Computed values

Po3TeSe8 in C2 | r²SCAN | calculated band gap: 0.8 eV
trigonal Al$_2$MoO$_9$Sr$_3$ in P$\bar{3}$m1 | M08-HX | calculated band gap: 5.6 eV
L10 FePt, +2% strain applied along the [100] axis | GGA-PBEsol | calculated band gap: 0.0 eV
rhombohedral AuF$_6$Fe in R$\bar{3}$ | vdW-DF-C09 | calculated band gap: 0.3 eV
rhombohedral CGaOY in R$\bar{3}$m, lattice parameters set to YAlCO values | HSE | calculated band gap: 1.7 eV
hexagonal Al$_2$GaGeLa$_2$ in P$\bar{6}$m2, -0.5% (0001) biaxial strain | r²SCAN | calculated band gap: 0.0 eV
trigonal Al$_2$Fe$_7$ in P$\bar{3}$m1, +2.4% (0001) biaxial strain | HSE12s | calculated band gap: 0.0 eV
tetragonal ordered Sn$_{0.6}$Si$_{0.4}$ in I4$_1$/amd | HSE (remark: doubtful) | calculated band gap: 0.2 eV
orthorhombic ordered Mg$_{0.5}$Hg$_{0.5}$S in Pmc2$_1$ | DD-r2SCANH | calculated band gap: 2.6 eV
Ca2PtGaO6 in R-3 | rSCAN | calculated band gap: 0.0 eV
monoclinic ordered InSe$_{0.25}$S$_{0.75}$ in Cm, -0.5% (100) biaxial strain | LDA | calculated band gap: 0.6 eV
trigonal N$_4$RuTiV$_2$ in P$\bar{3}$m1 | r²SCAN | calculated band gap: 0.0 eV